compound  symmetry  functional  computed Eg [eV]
W7MoSe16  P-6m2, no. 187  DFT-HSE06  1.5